DFT results

Compound  System  Theory  Remark  Binding energy Eb of the hafnium 4f7/2 level with respect to the vacuum level of the surface without adsorbates (calibrated to one measured line) [eV]
hydroxylated monoclinic HfO2(-111), with 2.3 terminal OH and 2.3 bridging OH per nm²  surface Hf atom (bonded to 6 O, and to N of the adsorbate; 1.5 Å below the adsorbate-free surface's top heavy atom; one of 2 alike) beside intact adsorbed SiH2(NEt2)2, coverage 0.57 per nm²  r2SCAN ΔSCF on r2SCAN+rVV10 geometries  its lab check passed, but had no case like this; its calibration, in a metal, may not carry over; less sure for a transition metal in a compound  21.35